Calculated properties

Ga1 Ni1 Pt2 (Fmmm, #69), (111) surface plane by RPA, on RPBE's structures → adsorption energy of H in the RPA -0.46 eV
L12 Ni$_3$Pt (Pm$\bar{3}$m, #221), (111) surface plane by RPA, on RPBE's structures → adsorption energy of H in the RPA -0.45 eV
Be1 Li2 Pd2 (R$\bar{3}$m, #166), (0001) surface plane by RPA, on RPBE's structures → adsorption energy of H in the RPA -0.35 eV, adsorption energy of CO in the RPA -0.64 eV, adsorption energy of H less that of CO in the RPA 0.29 eV
PdPtGe2 (P21/m), (011) surface, sites: 2 by RPA, on RPBE's structures → adsorption energy of H in the RPA -0.25 eV, adsorption energy of CO in the RPA -0.40 eV, adsorption energy of H less that of CO in the RPA 0.15 eV